Computed values

- Ca-La compound CaLa11 [P6/mmm]: r2SCAN calcium electric field gradient (Vzz) 0.24 ×10²¹ V/m², EFG asymmetry parameter η at the Ca site 0.00, size of the Ca NMR quadrupolar coupling CQ 0.235 MHz, maximum calcium nuclear quadrupole resonance (NQR) frequency 0.050 MHz
- Sm-Cu-Al compound SmCuAl [P-62m]: r2SCAN elastic constant C11 120 GPa, elastic constant C12 52.3 GPa, elastic constant C13 68.3 GPa, elastic constant C33 118 GPa, elastic constant C44 55.9 GPa
- strontium platinum phosphide SrPt2P2 [P4/nmm]: r2SCAN volume-normalised absorption cross-section of a small spherical particle in water over 400–700 nm 24 μm²/μm³, volume-normalised absorption cross-section of a small spherical particle in water over 700–1350 nm 7.1 μm²/μm³
- TlPdH2F8 [P-1]: r²SCAN+rVV10 Pd spin moment magnitude (with SOC) 0.55 μB
- Sr4Mg3Ga2 [C2/m]: r2SCAN free-carrier plasma energy without interband screening 2.30 eV, smallest principal Drude plasma energy ħω_p 2.00 eV, lowest plasmon energy 9.88 eV, Q_LSP (−ε′/ε″) at 633 nm 0.67, solar energy absorption of an opaque layer 36 %, T_vis of a 10 nm film 38 %
- francium silver gold sulfide FrAg2AuS2 [C2/m]: r²SCAN+rVV10 V/N 29 Å3/atom
- CdIn2Cl2F2 [C2/m]: r²SCAN+rVV10 calculated smallest direct gap 2.89 eV
- magnesium iridium aluminum boride Mg2Ir5AlB2 [P4/mbm]: r2SCAN rigidity modulus 124 GPa, Young's modulus 317 GPa, transverse contraction ratio 0.27, crystallographic density Dx 13.7 g/cc, incompressibility K 234 GPa, universal elastic anisotropy (AU) 0.11
- Hf4ON [I41md]: r2SCAN Re εr at 633 nm wavelength 3.0, ε2 at 633 nm 13
- C16H18BrNO2 [P21]: r²SCAN+rVV10 nearest-neighbour H–N distance 1.04 angstrom, nearest-neighbour C–H distance 1.08 angstrom, nearest-neighbour C–O distance 1.25 angstrom, shortest C–C distance 1.39 angstrom, nearest-neighbour C–Br distance 1.91 angstrom
- V-W-Mo compound VW6Mo [Cmmm]: r2SCAN interband ε2 at 3 eV 22, interband ε2 at 5 eV 24
- K2NaGeF8 [P-1]: r2SCAN potassium 3p occupation number per atom 6.0, occupied K 3p band centre relative to the VBM -9.28 eV, germanium 4s occupation number per atom 0.5, occupied Ge 4s band centre relative to the VBM -6.23 eV, germanium 4p occupation number per atom 0.7, occupied Ge 4p band centre relative to the VBM -3.51 eV